[DFT-PBEsol] BaCa3Zn2N2Sb2 (Pm): energy of mixing from Ca2ZnNSb and Ba2ZnNSb in the P21/m structure = 10.11 meV/atom